Q: What does PBEsol ΔSCF on r2SCAN+rVV10 geometries give for a surface Co atom (bonded to 9 Co, and to O of the adsorbate; 0.1 Å above the adsorbate-free surface's top heavy atom; one of 4 alike) beside the adsorbed product of the step O2 → O* + O* (O2 dissociates at its O-O bond) on uncovered (0001) face of cobalt (adsorbed at a surface density of 1.19 × 10¹⁴ per cm²) (remark: the product may have lower forms; about the mean of a spin-split line)?
A: The Co 2p3/2 binding energy shift relative to the substrate peak is 0.03 eV.